Calculated properties

With GGA-PBE, we obtain for a (010)-oriented orthorhombic In2Al3PAs4 surface (Imm2) (4.1 Å thick layer) (remark: doubtful: it includes the strain energy of another functional's geometry) a surface formation energy of 0.54 J/m².
Calculations on a (010)-oriented monoclinic MgCdZn2S4 surface (Cm) (3.9 Å thick layer) with PET-OMat-S (machine-learned potential) yield a surface formation energy of 0.31 J/m².
Calculations on a (001)-oriented cubic NiAsSe surface (P2_13) (5.9 Å thick layer) with SevenNet-l3i5 (machine-learned potential) yield a surface formation energy of 0.43 J/m².
Calculations on a (100)-oriented monoclinic HfTiGeSi3 surface (C2) (8.7 Å thick layer) with GGA-PBE yield a surface formation energy of 1.58 J/m².
With SevenNet-0 (machine-learned potential), we obtain for a (001)-oriented monoclinic PdAu surface (P2/m) (4.6 Å thick layer) a surface formation energy of 1.03 J/m².
With GGA-PBE, we obtain for a (11-20)-oriented rhombohedral Al4PAs2Sb surface (R3m) (8.2 Å thick layer) a surface formation energy of 0.60 J/m².
With SevenNet-l3i5 (machine-learned potential), we obtain for a (11-20) slab of rhombohedral LiGaTe2 (lithium gallium telluride) (R3m) (11.0 Å thick layer) a surface formation energy of 0.14 J/m².
With GGA-PBE, we obtain for a (100)-oriented tetragonal In3NAs2 surface (I-4m2) (6.1 Å thick layer) (remark: doubtful: it includes the strain energy of another functional's geometry) a surface formation energy of 0.57 J/m².
Calculations on the (100) surface of T′-La2CuO4 (I4/mmm) (7.9 Å film) with r²SCAN (remark: doubtful: it includes the strain energy of another functional's geometry) yield a surface formation energy of 1.12 J/m².
Calculations on a (11-20)-oriented rhombohedral ordered ZnS0.5Se0.5 surface (R3m) (7.9 Å thick layer) with WC (remark: doubtful: it includes the strain energy of another functional's geometry) yield a surface formation energy of 0.51 J/m².
When In (I4/mmm) is measured, the mean surface energy is 0.674 J/m² (high temperature, near melting point). With GGA-PBE, we obtain for the (111) surface of In (Im-3m) (8.8 Å film) a surface formation energy of 0.34 J/m².
With PET-OMAD-S (machine-learned potential), we obtain for a (100)-oriented C54 titanium disilicide surface (7.1 Å thick layer) a surface formation energy of 2.27 J/m².
Calculations on a (001)-oriented C54 titanium digermanide surface (Fddd) (6.6 Å thick layer) with GGA-PBEsol (remark: doubtful: it includes the strain energy of another functional's geometry) yield a surface formation energy of 1.80 J/m².
With r²SCAN, we obtain for the (010) surface of TaNb5P6 (Imm2) (15.1 Å film) (remark: doubtful: it includes the strain energy of another functional's geometry) a surface formation energy of 2.80 J/m².
Calculations on a (100)-oriented orthorhombic ordered Hf0.5Zr0.5O2 surface (Pmmn) (7.2 Å thick layer) with GGA-PBEsol yield a surface formation energy of 1.12 J/m².
Calculations on a (110)-oriented tetragonal InSn surface (P4/mmm) (7.0 Å thick layer) with MACE-MPA-0 (machine-learned potential) yield a surface formation energy of 0.35 J/m².